Within HSE06, a Mg–vacancy defect pair (Mg_Si–V_O) in low quartz (SiO2) (ground-state structure at each charge state q) (remark: the supercell may bias an open shell's anisotropy; its two charges lie on unlike sites or axes; it may have changed its form; not checked against measurements) is found to have a (0/-1) charge transition level above the VBM at +1.5% hydrostatic volume change of 4.881 eV and a defect level E(0/-1) − E_v in the most stable orientation, uniaxially stressed along [100] to +1% strain of 4.860 eV. A vacancy of La next to a vacancy of O in rhombohedral LaAlO3 (R-3c) (in its lowest form at each charge) was studied in HSE06 (remark: rough, as the host's stress is far from linear; the supercell may bias an open shell's anisotropy; a charge isn't stable at this strain; not checked against measurements), where its (0/-1) charge transition level above the VBM at +1.5% hydrostatic volume change equals 0.526 eV and its defect level E(0/-1) − E_v in the most stable orientation, uniaxially stressed along [100] to -1% strain equals 0.444 eV. A N–Si defect pair (N_O–Si_Hf) in ordered Hf0.5Zr0.5O2 (Pc) (chemically ordered alloy, most stable configuration at every charge state) was studied in HSE06 (remark: the supercell may bias an open shell's anisotropy; its two charges lie on unlike sites or axes; not checked against measurements), where its (+3/+2) charge transition level above the VBM at +1.5% hydrostatic volume change equals 2.094 eV, its (+3/+2) charge transition level above the VBM at -2% biaxial strain in the (001) plane equals 2.197 eV, its (+3/+2) charge transition level above the VBM at +2% biaxial strain in the (001) plane equals 2.117 eV and its thermodynamic transition level ε(+3/+2) relative to the valence band maximum, uniaxial stress along [100] giving +1% strain equals 2.095 eV. A N–vacancy defect pair (N_O–V_In) in InGaZnO4 (P2/m) (no cation disorder, lowest-energy defect geometry at each charge) was studied in HSE06 (remark: the supercell may bias an open shell's anisotropy; its two charges lie on unlike sites or axes; a charge isn't stable at this strain; not checked against measurements), where its (+1/0) charge transition level above the VBM at +1.5% hydrostatic volume change equals 2.279 eV and its thermodynamic transition level ε(+1/0) relative to the valence band maximum, uniaxial stress along [100] giving -1% strain equals 2.264 eV. A vacancy–vacancy defect pair (V_O–V_O) in rutile GeO2 (ground-state structure at each charge state q) was studied in HSE06 (remark: the supercell may bias an open shell's anisotropy; not checked against measurements), where its (+1/0) charge transition level above the VBM at +1.5% hydrostatic volume change equals 3.086 eV and its thermodynamic transition level ε(+1/0) relative to the valence band maximum, uniaxial stress along [100] giving +1% strain equals 3.071 eV. Mn on Ti's site in anatase TiO2 (I41/amd) (in its lowest form at each charge) was studied in HSE06 (remark: an unsure charge correction; the supercell may bias an open shell's anisotropy; a doubtful electronic state; not checked against measurements), where its (0/-1) charge transition level above the VBM at +1.5% hydrostatic volume change equals 2.275 eV, its (0/-1) charge transition level above the VBM at +2% biaxial strain in the (001) plane equals 2.087 eV and its thermodynamic transition level ε(0/-1) relative to the valence band maximum, uniaxial stress along [100] giving +1% strain equals 2.301 eV. Within HSE06, a Ge-for-Zn substitution in zinc-blende ZnS (ground-state structure at each charge state q) (remark: a charge isn't stable at this strain; not checked against measurements) is found to have a (+1/0) charge transition level above the VBM at +1.5% hydrostatic volume change of 1.617 eV, a (+1/0) charge transition level above the VBM at +2% biaxial strain in the (001) plane of 1.514 eV, a thermodynamic transition level ε(+1/0) relative to the valence band maximum, uniaxial stress along [110] giving -1% strain of 1.608 eV and a thermodynamic transition level ε(+1/0) relative to the valence band maximum, uniaxial stress along [110] giving +1% strain of 1.608 eV. A C–O defect pair (C_N–O_i) in beta-Si3N4 (P63/m) (ground-state structure at each charge state q) was studied in HSE06 (remark: the supercell may bias an open shell's anisotropy; its two charges lie on unlike sites or axes; a charge isn't stable at this strain; not checked against measurements), where its (+1/0) charge transition level above the VBM at +1.5% hydrostatic volume change equals 1.445 eV and its (+1/0) charge transition level above the VBM at +2% biaxial strain in the (001) plane equals 2.001 eV. A F–vacancy defect pair (F_C–V_C) in 4H-SiC (ground-state structure at each charge state q) was studied in HSE06 (remark: not checked against measurements), where its (0/-1) charge transition level above the VBM at +1.5% hydrostatic volume change equals 2.223 eV, its (0/-1) charge transition level above the VBM at +2% biaxial strain in the (001) plane equals 2.076 eV and its defect level E(0/-1) − E_v in the most stable orientation, uniaxially stressed along [100] to +1% strain equals 2.193 eV. Within HSE06, an O-for-As substitution in AlAs (ground-state structure at each charge state q) (remark: not checked against measurements) is found to have a (+1/0) charge transition level above the VBM at +1.5% hydrostatic volume change of 1.432 eV.